DFT results

Task: estimate the r²SCAN result for cubic K₄Ta₄Si₃O₁₈ [P4̄3m].
Answer: density 5.23 g/cm³, energy above competing phases 96 meV/atom and cohesive energy 6.35 eV/atom